First-principles data

reaction cyclo[C(CHCH3)CHCHCHCHCH]* → cyclo[C(CHCH2)CHCHCHCHCH]* + H* on Ru(0001) precovered with 2.0 CN per nm², surface cell area 1.02 nm² by rev-vdW-DF2 => carbon-hydrogen distance in the activated complex (bond being broken) 1.55 angstrom, abs(ν_imag) at the TS, rigid slab 924 cm^-1, net QTAIM charge on the adsorbate in the transition state -0.41 e, ZPVE correction to the forward barrier height -0.14 eV